Relaxed structures from a DFT study of Co on Mo's site beside a vacancy of Te in free-standing monolayer 2H-MoTe2

They can include metastable forms and reference structures, such as a clean host or a free molecule. Learned potentials proposed many of the starting structures, and made any amorphous part.

A slab (CoMo35Te71, charge +2, net moment 1 μB), relaxed in HSE06:
107
Lattice="21.0747 0 0 -10.5374 18.2512 0 0 0 20" pbc="T T F"
Te 13.932 1.926 8.128
Te 3.477 2.09 8.143
Te 1.8 5.141 8.096
Te -3.473 8.24 8.129
Te 17.457 1.815 8.196
Te 10.505 2.03 8.208
Te 6.989 2.057 8.238
Te 12.374 5.042 8.222
Te 5.303 5.096 8.184
Te 8.82 5.083 8.21
Te -1.606 5.186 8.202
Te 7.068 8.114 8.201
Te 10.594 8.094 8.213
Te 14.12 8.057 8.216
Te 0.019 8.197 8.205
Te 5.274 11.135 8.198
Te 8.801 11.135 8.217
Te 12.315 11.132 8.209
Te -5.277 11.173 8.224
Te -1.757 11.221 8.205
Te 1.752 11.177 8.196
Te 6.982 14.145 8.196
Te -7.047 14.212 8.186
Te -3.556 14.234 8.219
Te -0.044 14.21 8.198
Te 3.467 14.152 8.215
Te 10.535 14.186 8.216
Te 5.125 17.127 8.151
Te 1.674 17.202 8.213
Te 8.686 17.184 8.226
Te -5.318 17.272 8.197
Te -1.808 17.254 8.201
Te 16.033 4.944 8.321
Te 3.537 8.115 8.251
Te -8.847 17.324 8.275
Mo 10.477 0.004 10.001
Mo 3.543 0.146 10.001
Te -0.32 2.232 10.002
Mo 15.618 2.743 10.001
Mo 12.298 3 10.001
Mo 5.203 3.123 10
Mo 8.777 3.063 10
Mo 1.988 3.301 10
Mo 18.088 3.729 10.001
Mo 3.537 6.014 10
Mo 14.155 6.027 10.001
Mo 7.042 6.089 10
Mo 10.599 6.066 10
Mo 0.218 6.179 10.001
Mo -3.304 6.366 10.001
Mo -5.224 9.118 10.001
Mo 5.323 9.132 10
Mo 8.825 9.102 10
Mo 12.359 9.099 10.001
Mo -1.766 9.201 10.001
Mo 1.75 9.178 10
Mo 3.511 12.133 10
Mo 7.017 12.142 10
Mo -7.041 12.194 10.001
Mo -3.522 12.205 10.001
Mo 0.002 12.203 10.001
Mo 10.561 12.152 10.001
Mo 8.724 15.13 10.001
Mo -8.767 15.211 10.001
Mo -1.787 15.238 10.001
Mo 1.704 15.182 10.001
Mo 5.225 15.171 10.001
Mo -5.339 15.25 10.001
Co 10.422 17.742 9.999
Mo 6.815 18.045 10.001
Mo -3.566 18.249 10.001
Mo 3.445 18.199 10.001
Te 16.032 4.944 11.682
Te 3.537 8.115 11.749
Te -8.848 17.326 11.726
Te 17.455 1.815 11.807
Te 10.504 2.03 11.792
Te 6.989 2.057 11.762
Te 12.373 5.042 11.78
Te 5.303 5.096 11.816
Te 8.82 5.083 11.79
Te -1.605 5.186 11.801
Te 7.067 8.113 11.798
Te 10.594 8.094 11.788
Te 14.12 8.058 11.786
Te 0.02 8.198 11.797
Te 5.274 11.134 11.802
Te 8.801 11.134 11.784
Te 12.315 11.132 11.793
Te -5.276 11.173 11.779
Te -1.756 11.221 11.796
Te 1.752 11.177 11.805
Te 6.982 14.144 11.805
Te -7.047 14.212 11.816
Te -3.556 14.235 11.782
Te -0.044 14.21 11.804
Te 3.467 14.152 11.786
Te 10.534 14.186 11.786
Te 1.674 17.202 11.788
Te 8.687 17.184 11.775
Te -5.318 17.272 11.804
Te -1.808 17.254 11.8
Te 13.932 1.926 11.873
Te 3.478 2.09 11.858
Te 1.8 5.142 11.904
Te -3.472 8.24 11.874
Te 5.125 17.127 11.85

A slab (CoMo35Te71, charge +1, net moment 2 μB), relaxed in HSE06:
107
Lattice="21.0747 0 0 -10.5374 18.2512 0 0 0 20" pbc="T T F"
Te 3.605 2.017 8.119
Te 17.501 2 8.125
Te -1.756 5.08 8.109
Te 1.768 5.089 8.101
Te 7.07 2.023 8.195
Te 10.546 2.03 8.214
Te 14.02 2.021 8.191
Te 8.79 5.077 8.201
Te 12.298 5.075 8.202
Te -3.518 8.13 8.185
Te 3.517 8.135 8.181
Te 7.033 8.119 8.193
Te 10.542 8.119 8.226
Te 14.047 8.116 8.194
Te 5.257 11.142 8.228
Te -5.269 11.151 8.229
Te -1.756 11.152 8.194
Te 1.745 11.15 8.194
Te 8.778 11.158 8.206
Te 12.295 11.163 8.208
Te -7.008 14.192 8.177
Te -3.513 14.194 8.216
Te -0.004 14.186 8.22
Te 3.496 14.185 8.208
Te 6.978 14.159 8.172
Te 10.529 14.214 8.249
Te -5.233 17.226 8.196
Te -1.744 17.234 8.204
Te 1.746 17.231 8.203
Te 5.236 17.219 8.22
Te 8.724 17.207 8.218
Te 5.258 5.087 8.269
Te 15.829 5.071 8.273
Te -0.001 8.06 8.293
Te -8.768 17.288 8.283
Mo 14.022 0.006 10
Mo 3.641 0.086 10.001
Mo 17.493 0.051 10.002
Te 0.032 1.895 10.006
Mo 5.315 2.987 9.999
Mo 8.792 3.049 9.998
Mo 12.302 3.048 9.998
Mo 15.779 2.964 10
Mo 2.187 3.285 10.001
Mo 18.933 3.257 10.002
Mo 0.007 5.905 10
Mo -3.417 6.136 10
Mo 3.424 6.147 9.999
Mo 7.058 6.116 9.998
Mo 10.543 6.072 9.998
Mo 14.029 6.111 9.998
Mo -1.811 9.147 9.999
Mo 1.809 9.146 9.999
Mo 5.272 9.096 9.999
Mo 8.765 9.14 9.999
Mo 12.316 9.141 9.999
Mo 15.801 9.1 9.999
Mo -0.005 12.143 10
Mo -7.032 12.193 10
Mo -3.493 12.167 10
Mo 3.481 12.165 10
Mo 7.023 12.173 10
Mo 10.534 12.157 10.001
Mo -8.702 15.196 10.002
Mo -5.286 15.208 10.001
Mo -1.76 15.216 10
Mo 1.756 15.212 10
Mo 5.265 15.178 10.001
Mo 8.662 15.169 10.003
Co 10.442 17.599 10.004
Mo -3.491 18.249 9.999
Mo 0.003 18.244 9.999
Te 5.259 5.088 11.728
Te 15.828 5.071 11.725
Te -0.001 8.061 11.706
Te -8.766 17.287 11.723
Te 7.071 2.024 11.802
Te 10.545 2.031 11.783
Te 14.019 2.022 11.808
Te 8.79 5.077 11.794
Te 12.297 5.075 11.794
Te -3.518 8.13 11.814
Te 3.517 8.135 11.816
Te 7.033 8.118 11.803
Te 10.541 8.118 11.77
Te 14.047 8.116 11.804
Te 1.745 11.15 11.805
Te 5.256 11.141 11.771
Te -5.268 11.15 11.771
Te -1.756 11.152 11.805
Te 8.778 11.156 11.793
Te 12.296 11.162 11.792
Te -7.006 14.19 11.825
Te -3.512 14.194 11.784
Te -0.005 14.186 11.779
Te 3.495 14.184 11.792
Te 6.977 14.157 11.83
Te 10.529 14.213 11.755
Te -5.231 17.227 11.805
Te -1.744 17.234 11.795
Te 1.745 17.231 11.796
Te 5.234 17.219 11.783
Te 8.723 17.206 11.789
Te 3.607 2.019 11.882
Te 17.5 2.001 11.878
Te -1.757 5.082 11.892
Te 1.769 5.091 11.899

A slab (CoMo35Te71, charge +1, net moment 4 μB), relaxed in HSE06:
107
Lattice="21.0747 0 0 -10.5374 18.2512 0 0 0 20" pbc="T T F"
Te 3.588 2.005 8.137
Te 17.487 2.003 8.138
Te -1.764 5.094 8.103
Te 1.765 5.094 8.103
Te 7.06 2.021 8.203
Te 10.538 2.029 8.21
Te 14.016 2.021 8.204
Te 8.784 5.074 8.209
Te 12.292 5.074 8.209
Te -3.519 8.137 8.189
Te 3.519 8.136 8.189
Te 7.031 8.117 8.201
Te 10.538 8.115 8.224
Te 14.044 8.117 8.201
Te -5.263 11.147 8.222
Te 5.263 11.147 8.223
Te -1.751 11.154 8.198
Te 1.751 11.154 8.198
Te 8.778 11.155 8.215
Te 12.297 11.155 8.215
Te -6.997 14.173 8.183
Te -3.507 14.19 8.22
Te 0 14.187 8.216
Te 3.507 14.19 8.221
Te 6.997 14.173 8.183
Te 10.537 14.201 8.231
Te -5.224 17.216 8.189
Te -1.743 17.232 8.207
Te 1.743 17.232 8.208
Te 5.223 17.215 8.189
Te 5.252 5.084 8.263
Te 15.823 5.083 8.264
Te 0 8.066 8.288
Te -8.737 17.244 8.259
Te 8.736 17.243 8.259
Mo 3.646 0.044 10.001
Mo 10.537 0 10.002
Mo 17.427 0.042 10.002
Te 0 1.869 9.998
Mo 5.302 2.995 10.001
Mo 8.79 3.043 10.001
Mo 12.285 3.043 10.002
Mo 15.773 2.995 10.002
Mo 2.142 3.284 10
Mo 18.932 3.285 10
Mo 0.001 5.917 9.999
Mo -3.43 6.141 10.001
Mo 3.43 6.141 10.001
Mo 7.044 6.108 10.002
Mo 10.538 6.077 10.002
Mo 14.031 6.108 10.002
Mo -1.804 9.147 10.001
Mo 1.804 9.147 10.001
Mo 5.275 9.109 10.002
Mo 8.771 9.133 10.003
Mo 12.305 9.133 10.003
Mo 15.8 9.11 10.002
Mo -7.019 12.176 10.003
Mo -3.496 12.161 10.002
Mo 0 12.151 10.001
Mo 3.496 12.161 10.002
Mo 7.019 12.175 10.004
Mo 10.537 12.165 10.005
Mo -8.707 15.161 10.003
Mo -5.282 15.208 10.002
Mo -1.751 15.212 10.002
Mo 1.751 15.212 10.002
Mo 5.282 15.208 10.003
Mo 8.707 15.161 10.004
Co 10.537 17.553 10
Mo -3.495 18.24 10.001
Mo 3.496 18.239 10.002
Te 5.252 5.084 11.74
Te 15.824 5.083 11.74
Te 0 8.064 11.712
Te -8.737 17.246 11.744
Te 8.736 17.246 11.744
Te 7.059 2.022 11.799
Te 10.537 2.029 11.793
Te 14.016 2.021 11.8
Te 8.783 5.073 11.795
Te 12.292 5.073 11.795
Te -3.518 8.136 11.813
Te 3.518 8.136 11.813
Te 7.03 8.116 11.804
Te 10.538 8.114 11.782
Te 14.045 8.116 11.804
Te -5.262 11.146 11.783
Te 5.262 11.146 11.783
Te -1.75 11.153 11.804
Te 1.75 11.153 11.804
Te 8.777 11.155 11.793
Te 12.298 11.155 11.793
Te -6.997 14.174 11.824
Te -3.507 14.19 11.783
Te 0 14.186 11.787
Te 3.506 14.19 11.784
Te 6.997 14.173 11.824
Te 10.538 14.201 11.778
Te -5.224 17.217 11.814
Te -1.743 17.232 11.796
Te 1.743 17.232 11.796
Te 5.223 17.216 11.815
Te 3.587 2.005 11.864
Te 17.488 2.004 11.864
Te -1.762 5.093 11.897
Te 1.763 5.093 11.897

A slab (CoMo35Te71, charge +1), relaxed in HSE06:
107
Lattice="21.0747 0 0 -10.5374 18.2512 0 0 0 20" pbc="T T F"
Te 3.61 2.02 8.104
Te 17.504 2 8.128
Te -1.76 5.078 8.103
Te 1.76 5.082 8.1
Te 7.084 2.012 8.174
Te 10.548 2.029 8.22
Te 14.022 2.02 8.192
Te 8.789 5.072 8.202
Te 12.298 5.074 8.199
Te -3.519 8.128 8.185
Te 3.512 8.135 8.173
Te 7.029 8.113 8.189
Te 10.537 8.116 8.234
Te 14.045 8.116 8.195
Te -5.269 11.15 8.23
Te -1.756 11.148 8.194
Te 5.254 11.136 8.237
Te 1.744 11.151 8.19
Te 8.777 11.156 8.205
Te 12.295 11.164 8.207
Te -7.006 14.193 8.177
Te -3.512 14.19 8.213
Te -0.004 14.183 8.225
Te 3.495 14.184 8.206
Te 6.977 14.158 8.17
Te -5.228 17.228 8.193
Te -1.741 17.231 8.206
Te 1.747 17.229 8.2
Te 5.236 17.218 8.223
Te 8.723 17.207 8.213
Te 5.243 5.069 8.307
Te 15.827 5.071 8.275
Te 0.002 8.054 8.304
Te 10.529 14.216 8.252
Te -8.769 17.298 8.285
Mo 7.05 0.011 10
Mo 14.018 0.005 10
Mo 17.499 0.048 10.001
Mo 3.658 0.094 10
Te 0.049 1.91 10.001
Mo 5.338 2.916 10
Mo 8.78 3.041 10
Mo 15.781 2.964 10
Mo 12.307 3.052 10
Mo 2.224 3.278 10
Mo 18.945 3.261 10
Mo 0.002 5.884 10
Mo -3.417 6.134 10
Mo 7.069 6.121 10
Mo 10.545 6.061 10
Mo 14.023 6.11 10
Mo 3.376 6.163 10
Mo -1.814 9.145 10
Mo 5.267 9.078 10
Mo 8.754 9.14 10
Mo 12.315 9.143 10
Mo 15.8 9.097 10
Mo 1.819 9.154 10
Mo -0.005 12.135 10
Mo -7.033 12.194 10
Mo -3.492 12.166 10
Mo 3.472 12.166 10
Mo 7.026 12.174 10
Mo 10.533 12.154 10
Mo -8.697 15.202 10
Mo -5.281 15.208 10
Mo -1.764 15.212 10
Mo 1.759 15.214 10
Mo 5.264 15.173 10
Mo 8.658 15.171 10
Co 10.438 17.609 10
Mo 0.008 18.239 10
Te 5.244 5.069 11.693
Te 15.826 5.071 11.724
Te 0.002 8.054 11.696
Te 10.529 14.216 11.749
Te -8.769 17.298 11.716
Te 7.084 2.013 11.825
Te 10.548 2.03 11.779
Te 14.022 2.021 11.808
Te 8.789 5.072 11.797
Te 12.297 5.074 11.8
Te -3.519 8.128 11.815
Te 3.512 8.135 11.826
Te 7.029 8.113 11.811
Te 10.537 8.116 11.766
Te 14.045 8.116 11.804
Te -5.269 11.15 11.77
Te -1.756 11.148 11.806
Te 5.254 11.136 11.763
Te 1.744 11.151 11.81
Te 8.777 11.156 11.795
Te 12.295 11.163 11.793
Te -7.006 14.193 11.824
Te -3.512 14.19 11.787
Te -0.004 14.183 11.775
Te 3.495 14.184 11.794
Te 6.977 14.157 11.83
Te -5.227 17.228 11.807
Te -1.741 17.231 11.794
Te 1.747 17.229 11.8
Te 5.235 17.218 11.778
Te 8.723 17.206 11.788
Te 3.61 2.02 11.896
Te 17.504 2 11.872
Te -1.761 5.078 11.897
Te 1.76 5.082 11.9

A slab (CoMo35Te71, net moment 3 μB), relaxed in HSE06:
107
Lattice="21.0747 0 0 -10.5374 18.2512 0 0 0 20" pbc="T T F"
Te 3.575 1.998 8.14
Te 17.5 1.998 8.14
Te -1.76 5.086 8.11
Te 1.76 5.086 8.11
Te 7.054 2.021 8.204
Te 10.538 2.029 8.216
Te 14.021 2.021 8.204
Te 8.782 5.075 8.209
Te 12.293 5.075 8.209
Te -3.516 8.133 8.188
Te 3.517 8.132 8.188
Te 7.029 8.117 8.202
Te 10.538 8.12 8.228
Te 14.046 8.117 8.202
Te -5.26 11.146 8.226
Te -1.749 11.148 8.198
Te 1.749 11.148 8.198
Te 5.26 11.146 8.226
Te 8.778 11.165 8.212
Te 12.297 11.165 8.212
Te -6.99 14.176 8.178
Te -3.499 14.184 8.214
Te 0 14.182 8.219
Te 3.499 14.184 8.214
Te 6.99 14.176 8.177
Te 10.537 14.225 8.25
Te -5.218 17.212 8.197
Te -1.741 17.229 8.206
Te 1.741 17.229 8.206
Te 5.218 17.211 8.197
Te 5.248 5.08 8.265
Te 15.828 5.08 8.265
Te 0 8.065 8.287
Te -8.741 17.257 8.262
Te 8.741 17.257 8.262
Mo 3.642 0.039 9.999
Mo 17.433 0.038 9.999
Te 0 1.785 9.998
Mo 5.295 2.99 10
Mo 8.784 3.046 10.001
Mo 12.291 3.046 10.001
Mo 15.781 2.99 10
Mo 2.109 3.264 9.999
Mo 18.966 3.264 9.999
Mo 0 5.925 10
Mo -3.429 6.142 10
Mo 3.43 6.142 10
Mo 7.044 6.108 10.001
Mo 10.538 6.076 10.001
Mo 14.031 6.108 10.001
Mo -1.803 9.144 10.001
Mo 1.803 9.144 10.001
Mo 5.27 9.105 10.001
Mo 8.766 9.14 10.001
Mo 12.31 9.14 10.001
Mo 15.805 9.105 10.001
Mo 0 12.144 10.001
Mo -7.017 12.179 10
Mo -3.487 12.161 10.001
Mo 3.487 12.161 10.001
Mo 7.017 12.179 10
Mo 10.538 12.164 10
Mo -8.676 15.182 9.999
Mo -5.263 15.191 10
Mo -1.752 15.208 10.001
Mo 1.752 15.208 10.001
Mo 5.263 15.19 10
Mo 8.676 15.182 9.999
Co 10.537 17.521 9.997
Mo -3.484 18.242 10
Mo 0 18.244 10.001
Mo 3.485 18.241 10
Te 5.247 5.079 11.736
Te 15.828 5.079 11.736
Te 0 8.064 11.714
Te 10.537 14.226 11.748
Te -8.742 17.258 11.734
Te 8.742 17.257 11.734
Te 7.053 2.021 11.797
Te 10.538 2.029 11.785
Te 14.022 2.021 11.797
Te 8.782 5.074 11.794
Te 12.293 5.074 11.794
Te -3.516 8.132 11.813
Te 3.517 8.132 11.813
Te 7.029 8.118 11.8
Te 10.538 8.12 11.774
Te 14.046 8.118 11.8
Te -5.26 11.147 11.776
Te -1.749 11.148 11.804
Te 1.75 11.148 11.804
Te 5.261 11.147 11.776
Te 8.778 11.166 11.789
Te 12.297 11.166 11.789
Te -6.991 14.177 11.822
Te -3.499 14.184 11.787
Te 0 14.182 11.783
Te 3.5 14.184 11.787
Te 6.991 14.177 11.822
Te -5.219 17.212 11.802
Te -1.742 17.229 11.795
Te 1.742 17.229 11.795
Te 5.219 17.212 11.802
Te 3.574 1.998 11.859
Te 17.501 1.997 11.859
Te -1.76 5.085 11.89
Te 1.76 5.085 11.89

A slab (CoMo35Te71, net moment 1 μB), relaxed in HSE06:
107
Lattice="21.0747 0 0 -10.5374 18.2512 0 0 0 20" pbc="T T F"
Te 3.582 1.998 8.139
Te 17.496 1.998 8.111
Te -1.751 5.062 8.115
Te 1.767 5.081 8.103
Te 7.056 2.02 8.201
Te 10.536 2.027 8.225
Te 14.004 2.01 8.18
Te 8.783 5.075 8.203
Te 12.294 5.071 8.203
Te -3.511 8.125 8.177
Te 3.518 8.131 8.185
Te 7.032 8.121 8.2
Te 10.541 8.119 8.233
Te 14.05 8.11 8.195
Te -5.261 11.139 8.234
Te -1.75 11.145 8.192
Te 1.749 11.144 8.195
Te 5.261 11.149 8.229
Te 8.779 11.169 8.21
Te 12.296 11.165 8.21
Te -7 14.182 8.186
Te -3.503 14.182 8.211
Te -0.003 14.177 8.223
Te 3.497 14.182 8.208
Te 6.992 14.186 8.183
Te 10.534 14.228 8.248
Te -5.219 17.213 8.201
Te -1.745 17.225 8.201
Te 1.735 17.223 8.203
Te 5.218 17.222 8.213
Te 5.251 5.081 8.27
Te 15.841 5.054 8.304
Te -0.003 8.051 8.3
Te -8.745 17.269 8.263
Te 8.759 17.274 8.264
Mo 3.637 0.043 10
Mo 14 0.01 10
Mo 17.447 0.069 10
Te -0.006 1.815 10
Mo 15.761 2.906 10
Mo 5.299 2.987 10
Mo 12.305 3.044 10
Mo 8.779 3.052 10
Mo 18.908 3.229 10
Mo 2.123 3.269 10
Mo 0.006 5.891 10
Mo -3.379 6.15 10
Mo 3.427 6.143 10
Mo 7.053 6.112 10
Mo 10.538 6.065 10
Mo 14.017 6.11 10
Mo -1.816 9.146 10
Mo 1.81 9.141 10
Mo 5.269 9.101 10
Mo 8.766 9.145 10
Mo 12.321 9.141 10
Mo 15.811 9.082 10
Mo -0.002 12.133 10
Mo -7.023 12.178 10
Mo -3.481 12.161 10
Mo 3.481 12.164 10
Mo 7.021 12.182 10
Mo 10.537 12.166 10
Mo -8.696 15.196 10.001
Mo -5.263 15.19 10
Mo -1.76 15.208 10
Mo 1.756 15.204 10
Mo 5.252 15.186 10
Mo 8.687 15.198 10.001
Co 10.538 17.57 10.001
Mo -3.48 18.242 10
Mo -0.006 18.232 10
Te 5.251 5.081 11.73
Te 15.841 5.054 11.696
Te -0.003 8.052 11.7
Te -8.745 17.269 11.739
Te 8.759 17.274 11.738
Te 7.056 2.02 11.799
Te 10.536 2.027 11.775
Te 14.004 2.01 11.821
Te 8.783 5.075 11.797
Te 12.294 5.072 11.797
Te -3.511 8.125 11.822
Te 3.518 8.131 11.815
Te 7.032 8.121 11.8
Te 10.541 8.119 11.767
Te 14.05 8.11 11.805
Te -5.26 11.139 11.766
Te -1.75 11.145 11.807
Te 1.748 11.144 11.804
Te 5.261 11.149 11.771
Te 8.779 11.169 11.79
Te 12.296 11.165 11.79
Te -6.999 14.182 11.815
Te -3.503 14.181 11.789
Te -0.003 14.177 11.776
Te 3.497 14.182 11.792
Te 6.992 14.185 11.817
Te 10.534 14.228 11.753
Te -5.219 17.213 11.799
Te -1.745 17.224 11.799
Te 1.735 17.223 11.796
Te 5.218 17.222 11.788
Te 3.582 1.998 11.862
Te 17.496 1.999 11.89
Te -1.751 5.062 11.885
Te 1.767 5.081 11.897

A slab (CoMo35Te71, charge -1, net moment 2 μB), relaxed in r2SCAN+rVV10:
107
Lattice="21.2375 0 0 -10.6187 18.3922 0 0 0 20" pbc="T T F"
Te 3.615 2.032 8.115
Te 17.655 2.012 8.13
Te -1.772 5.116 8.115
Te 1.779 5.106 8.132
Te 7.11 2.041 8.207
Te 10.623 2.046 8.214
Te 14.142 2.043 8.201
Te 8.85 5.119 8.199
Te 12.39 5.118 8.203
Te -3.544 8.197 8.186
Te 3.539 8.203 8.175
Te 7.078 8.187 8.201
Te 10.618 8.189 8.222
Te 14.157 8.186 8.2
Te -5.309 11.25 8.22
Te -1.767 11.238 8.194
Te 1.759 11.24 8.194
Te 5.297 11.239 8.218
Te 8.844 11.259 8.205
Te 12.388 11.263 8.21
Te -7.072 14.318 8.179
Te -3.537 14.307 8.214
Te -0.003 14.298 8.212
Te 3.524 14.298 8.205
Te 7.047 14.292 8.18
Te 10.612 14.343 8.237
Te -5.275 17.365 8.2
Te -1.753 17.365 8.195
Te 1.76 17.365 8.201
Te 5.268 17.351 8.202
Te 8.812 17.386 8.247
Te 5.283 5.124 8.267
Te 15.953 5.115 8.257
Te 0.003 8.128 8.277
Te -8.868 17.451 8.3
Mo 14.132 -0.002 10.001
Mo 17.597 0.04 10.001
Mo 3.662 0.093 10
Te 0.012 1.738 10
Mo 5.325 3.012 10
Mo 15.923 3.01 10.001
Mo 8.86 3.083 10.001
Mo 12.393 3.075 10.001
Mo 2.121 3.227 10
Mo 19.137 3.255 10
Mo -0.007 5.98 10
Mo 10.619 6.128 10.001
Mo -3.463 6.187 10.001
Mo 3.453 6.214 10
Mo 7.106 6.159 10
Mo 14.143 6.155 10.001
Mo -1.811 9.215 10.001
Mo 1.816 9.219 10.001
Mo 5.298 9.185 10.001
Mo 8.834 9.22 10.001
Mo 12.402 9.217 10.001
Mo 15.928 9.191 10.001
Mo -0.004 12.246 10.001
Mo -7.079 12.293 10.001
Mo -3.519 12.261 10.001
Mo 3.512 12.263 10.001
Mo 7.069 12.273 10.001
Mo 10.611 12.271 10.001
Mo -8.782 15.336 10.001
Mo -5.321 15.32 10.001
Mo -1.764 15.335 10.001
Mo 1.766 15.328 10.001
Mo 5.299 15.305 10.001
Mo 8.754 15.317 10.001
Co 10.547 17.682 10
Mo -3.497 18.379 10
Mo 0.002 18.381 10.001
Te 5.283 5.124 11.733
Te 15.953 5.115 11.744
Te 0.003 8.127 11.725
Te -8.867 17.452 11.701
Te 7.11 2.041 11.793
Te 10.623 2.047 11.788
Te 14.142 2.043 11.801
Te 8.85 5.119 11.802
Te 12.39 5.118 11.798
Te -3.544 8.197 11.815
Te 3.539 8.202 11.826
Te 7.078 8.186 11.801
Te 10.618 8.189 11.78
Te 14.157 8.186 11.802
Te -5.309 11.25 11.783
Te -1.767 11.238 11.808
Te 1.759 11.24 11.808
Te 5.297 11.239 11.784
Te 8.844 11.258 11.797
Te 12.388 11.263 11.792
Te -7.072 14.319 11.822
Te -3.537 14.307 11.788
Te -0.003 14.298 11.79
Te 3.524 14.298 11.797
Te 7.048 14.292 11.822
Te 10.613 14.343 11.766
Te -5.275 17.366 11.801
Te -1.753 17.365 11.807
Te 1.76 17.365 11.801
Te 5.269 17.351 11.8
Te 8.813 17.387 11.754
Te 3.615 2.032 11.885
Te 17.655 2.012 11.871
Te -1.772 5.116 11.885
Te 1.779 5.106 11.868

A slab (CoMo35Te71, charge -1), relaxed in r2SCAN+rVV10:
107
Lattice="21.2375 0 0 -10.6187 18.3922 0 0 0 20" pbc="T T F"
Te 3.633 2.039 8.102
Te 17.648 2.016 8.1
Te -1.766 5.088 8.122
Te 1.785 5.098 8.126
Te 7.12 2.042 8.203
Te 10.624 2.046 8.222
Te 14.128 2.038 8.184
Te 8.854 5.124 8.196
Te 12.392 5.12 8.198
Te -3.54 8.189 8.179
Te 3.538 8.201 8.172
Te 7.081 8.191 8.197
Te 10.621 8.194 8.228
Te 14.159 8.184 8.195
Te -5.311 11.248 8.228
Te -1.769 11.234 8.19
Te 1.756 11.235 8.191
Te 5.296 11.242 8.226
Te 8.845 11.265 8.2
Te 12.386 11.27 8.205
Te -7.075 14.327 8.173
Te -3.54 14.307 8.21
Te -0.006 14.295 8.218
Te 3.518 14.297 8.198
Te 7.037 14.294 8.169
Te -5.276 17.372 8.209
Te -1.754 17.363 8.191
Te 1.755 17.361 8.194
Te 5.274 17.363 8.228
Te 8.817 17.392 8.229
Te 5.289 5.127 8.275
Te 15.959 5.097 8.284
Te 0.001 8.112 8.288
Te 10.605 14.362 8.251
Te -8.872 17.477 8.302
Mo 14.105 0.015 10
Mo 3.658 0.122 9.999
Mo 17.633 0.083 9.999
Te 0.017 1.777 10
Mo 5.336 3.005 10
Mo 15.911 2.952 10
Mo 8.858 3.09 10
Mo 12.405 3.08 10.001
Mo 2.158 3.227 10
Mo 19.092 3.215 10
Mo 0 5.947 10.001
Mo 10.622 6.124 10
Mo -3.43 6.189 10
Mo 3.446 6.216 10
Mo 7.116 6.168 10
Mo 14.131 6.16 10
Mo -1.82 9.214 10
Mo 1.82 9.217 10
Mo 5.298 9.179 10
Mo 8.83 9.23 10
Mo 12.412 9.226 10
Mo 15.932 9.175 10
Mo -0.007 12.235 10
Mo -7.09 12.304 9.999
Mo -3.514 12.264 10
Mo 3.501 12.267 10
Mo 7.076 12.285 9.999
Mo 10.61 12.271 9.999
Mo -5.323 15.315 9.999
Mo -1.772 15.337 10
Mo 1.769 15.329 10
Mo 5.292 15.287 9.999
Mo 8.721 15.339 9.998
Mo -8.771 15.361 9.998
Co 10.523 17.716 9.997
Mo -3.488 18.385 10
Mo 0.001 18.369 10
Te 5.288 5.126 11.725
Te 15.96 5.097 11.717
Te 0.001 8.112 11.713
Te 10.606 14.362 11.746
Te -8.874 17.477 11.694
Te 7.119 2.042 11.798
Te 10.624 2.046 11.779
Te 14.128 2.037 11.817
Te 8.854 5.124 11.805
Te 12.392 5.12 11.803
Te -3.54 8.189 11.821
Te 3.539 8.201 11.828
Te 7.081 8.191 11.803
Te 10.621 8.195 11.772
Te 14.159 8.185 11.805
Te -5.312 11.248 11.772
Te -1.769 11.234 11.81
Te 1.756 11.235 11.809
Te 5.296 11.242 11.774
Te 8.845 11.266 11.799
Te 12.386 11.27 11.794
Te -7.076 14.327 11.824
Te -3.541 14.307 11.79
Te -0.006 14.295 11.782
Te 3.519 14.298 11.802
Te 7.038 14.295 11.829
Te -5.277 17.371 11.791
Te -1.755 17.363 11.81
Te 1.755 17.361 11.806
Te 5.275 17.362 11.771
Te 8.818 17.392 11.768
Te 3.633 2.039 11.898
Te 17.649 2.016 11.9
Te -1.768 5.089 11.879
Te 1.787 5.098 11.875
